Task: estimate the PBEsol result for Au1 Pt2 Sn4 (R-3m) ((0001) biaxial strain, ε_∥ = +3%, ε_⊥ = 0).
Answer: density of states within about 0.2 eV of the Fermi level 0.350 states/eV per atom, energy relative to the unstrained cell 25.52 meV/atom and mean in-plane stress, positive in tension 6.040 GPa

Task: estimate the r2SCAN+D3(BJ) result for FeNiSe (P-3m1).
Answer: density of states within about 0.2 eV of the Fermi level 0.561 states/eV per atom, spin polarisation near the Fermi level 4.03 % and largest spin moment on one atom 2.944 μB

Task: estimate the PBEsol+SOC result for TaTiCoIn (P4mm) (on the lattice of HfTiCoIn).
Answer: density of states within about 0.2 eV of the Fermi level 0.939 states/eV per atom, largest spin moment on one atom 0.836 μB and largest orbital moment on one atom, in size 0.053 μB

Task: estimate the rev-vdW-DF2 result for GaAl3N3Sb (P3m1).
Answer: density of states within about 0.2 eV of the Fermi level 0.153 states/eV per atom

Q: What does LDA give for CoIn8 (P-62m) (+1.5% biaxial strain in the (0001) plane)?
A: The density of states within about 0.2 eV of the Fermi level is 0.464 states/eV per atom.

Task: estimate the AM05 result for Ag1 Sc2 (I4/mmm) (at the lattice parameters of Sc2Zn).
Answer: density of states within about 0.2 eV of the Fermi level 1.887 states/eV per atom and mean Fermi velocity 1.911 10⁵ m/s

Q: What does r2SCAN give for Nb1 S5 Se1 Sn2 (P3m1)?
A: The density of states within about 0.2 eV of the Fermi level is 0.261 states/eV per atom.

Q: What does MVS give for Fe5 Pb1 (Cmmm)?
A: The density of states within about 0.2 eV of the Fermi level is 0.715 states/eV per atom, the spin polarisation near the Fermi level is -59.34 % and the largest spin moment on one atom is 2.922 μB.

Task: estimate the BEEF-vdW result for Al4 Ca1 Cd1 Ge2 (R-3m).
Answer: density of states within about 0.2 eV of the Fermi level 0.226 states/eV per atom

Q: What does r2SCAN give for Co2 La3 Ni1 Sn3 (P-62m)?
A: The density of states within about 0.2 eV of the Fermi level is 0.643 states/eV per atom, the shear modulus (Hill average) is 41.86 GPa, the Young's modulus (Hill average) is 108.4 GPa, the elastic constant C11 is 133.1 GPa, the elastic constant C12 is 57.12 GPa and the elastic constant C13 is 67.85 GPa.

Task: estimate the optB88-vdW result for Au1 Sc2 Tl1 (P4/mmm).
Answer: density of states within about 0.2 eV of the Fermi level 0.875 states/eV per atom, mean Fermi velocity 3.241 10⁵ m/s, shear modulus (Hill average) 29.81 GPa, Young's modulus (Hill average) 79.86 GPa, elastic constant C11 112.5 GPa and elastic constant C12 65.98 GPa

Q: What does r2SCAN give for LiZr4TiGe4 (P4/m)?
A: The density of states within about 0.2 eV of the Fermi level is 0.444 states/eV per atom, the shear modulus (Hill average) is 84.54 GPa, the Young's modulus (Hill average) is 205.4 GPa, the elastic constant C11 is 214.7 GPa, the elastic constant C12 is 53.46 GPa and the elastic constant C13 is 83.60 GPa.

Task: estimate the PBEsol result for Au2 Cu1 Pb1 Te4 (I-42m).
Answer: density of states within about 0.2 eV of the Fermi level 0.520 states/eV per atom, shear modulus (Hill average) 11.53 GPa, Young's modulus (Hill average) 32.33 GPa, elastic constant C11 64.93 GPa, elastic constant C12 49.68 GPa and elastic constant C13 51.40 GPa

Task: estimate the LDA result for Hf3B4 (Immm) (at 5 GPa) (remark: doubtful: the average over energy may be far from the value at the Fermi level itself, and can even change the other way).
Answer: density of states within about 0.2 eV of the Fermi level 0.398 states/eV per atom

Task: estimate the PBEsol result for Fe4Pt3 (I4/mmm).
Answer: density of states within about 0.2 eV of the Fermi level 0.755 states/eV per atom, spin polarisation near the Fermi level -49.15 % and largest spin moment on one atom 2.864 μB

Task: estimate the r2SCAN result for Au1 Fe2 Y3 (P4/mmm).
Answer: density of states within about 0.2 eV of the Fermi level 0.671 states/eV per atom, spin polarisation near the Fermi level -11.64 % and largest spin moment on one atom 2.559 μB

Q: What does PBEsol give for Ag1 Co4 Nb2 W1 (Pmmm) (-1.5% uniaxial strain parallel to [100])?
A: The density of states within about 0.2 eV of the Fermi level is 0.922 states/eV per atom, the energy relative to the unstrained cell is 1.696 meV/atom and the uniaxial stress, positive in tension is -2.443 GPa.

In the lab, N1 Zr1 (Fm-3m) shows a shear modulus of 160 GPa. In the lab, N1 Zr1 (fcc, Fm-3m) shows a Young's modulus of 510 GPa.
Q: What does PBEsol give for N1 Zr1 (P-62m)?
A: The density of states within about 0.2 eV of the Fermi level is 0.677 states/eV per atom, the shear modulus (Hill average) is 81.70 GPa, the Young's modulus (Hill average) is 218.4 GPa, the elastic constant C11 is 305.5 GPa, the elastic constant C12 is 215.4 GPa and the elastic constant C13 is 123.3 GPa.

Q: What does PBEsol give for PdSn4 (Ccce) (+1% uniaxial strain along [100]) (remark: doubtful)?
A: The density of states within about 0.2 eV of the Fermi level is 0.406 states/eV per atom.

Q: What does PBEsol give for Ag7Cu (P4/mmm) (-1% biaxial strain in the (110) plane)?
A: The density of states within about 0.2 eV of the Fermi level is 0.273 states/eV per atom, the energy relative to the unstrained cell is 1.526 meV/atom and the mean in-plane stress, positive in tension is -1.508 GPa.

Q: What does TASK give for Au1 H6 In1 Rb2 (I4/mmm)?
A: The density of states within about 0.2 eV of the Fermi level is 0.100 states/eV per atom.

Q: What does WC give for Ge2 Ni1 Pd1 Pt2 (P3m1) (under an applied pressure of 4.5 GPa)?
A: The density of states within about 0.2 eV of the Fermi level is 0.381 states/eV per atom.

Task: estimate the PBEsol result for Cr1 Ti2 (I4/mmm).
Answer: density of states within about 0.2 eV of the Fermi level 1.744 states/eV per atom and mean Fermi velocity 2.440 10⁵ m/s

Task: estimate the HSE06 result for LiY2Cu2 (P4/mbm) (at 8 GPa) (remark: doubtful).
Answer: density of states within about 0.2 eV of the Fermi level 0.612 states/eV per atom

Task: estimate the PBEsol result for Ge1 Pt3 (P63/mmc).
Answer: density of states within about 0.2 eV of the Fermi level 0.743 states/eV per atom

Q: What does r2SCAN-L give for Al1 Cu2 Ga1 Y1 (I4mm) (under an applied pressure of 5 GPa)?
A: The density of states within about 0.2 eV of the Fermi level is 0.490 states/eV per atom.

Task: estimate the LAK result for Li2 O3 Ta1 (Immm).
Answer: density of states within about 0.2 eV of the Fermi level 0.176 states/eV per atom

Task: estimate the PBEsol result for Ga2 Pb1 (I4/mmm).
Answer: density of states within about 0.2 eV of the Fermi level 0.459 states/eV per atom, shear modulus (Hill average) 8.63 GPa, Young's modulus (Hill average) 24.54 GPa, elastic constant C11 59.06 GPa, elastic constant C12 48.20 GPa and elastic constant C13 49.31 GPa

Q: What does PBEsol+D3(BJ) give for Hg1 Pb1 Te3 Zn1 (I4mm) (under an applied pressure of 1 GPa)?
A: The density of states within about 0.2 eV of the Fermi level is 0.502 states/eV per atom.

Q: What does PBEsol give for AgAu2Fe4 (Cmmm)?
A: The density of states within about 0.2 eV of the Fermi level is 0.865 states/eV per atom, the spin polarisation near the Fermi level is -50.88 % and the largest spin moment on one atom is 2.528 μB.

Q: What does optB86b-vdW give for Mn8 Sn1 (I4/mmm) (-1% uniaxial strain parallel to [001])?
A: The density of states within about 0.2 eV of the Fermi level is 1.178 states/eV per atom.

Task: estimate the MS-B86bl result for N1 Sc2 Ti6 (Fm-3m) (ε = +3% along [001], all other strain components zero).
Answer: density of states within about 0.2 eV of the Fermi level 1.393 states/eV per atom